Within DFT-LDA, PdIr₂Si₂ (P-3m1) is found to have a formation energy of -0.58 eV/atom. LiLaPt₂Al₂ (P-3m1) was studied in PET-MAD-S 1.6 (machine-learned potential), where its shear modulus (Hill average) equals 26.85 GPa, its Young's modulus (Hill average) equals 72.67 GPa, its elastic constant C11 equals 139.7 GPa, its elastic constant C12 equals 76.08 GPa, its elastic constant C13 equals 55.76 GPa and its elastic constant C33 equals 103.5 GPa. Within HSEsol, Ru₆Ag₆CuNi₃ (Fmm2) (+6.75% shear strain between [001] and [100]) is found to have a density of states within about 0.4 eV of the Fermi level of 0.597 states/eV per atom. Within PET-OMat-S (machine-learned potential), ordered Cd₂Mg₀.₅Hg₀.₅BeTe₄ (Imm2) (+3.6% shear strain between [001] and [010]) is found to have an energy relative to the unstrained cell of 2.882 meV/atom and a shear stress of 0.784 GPa.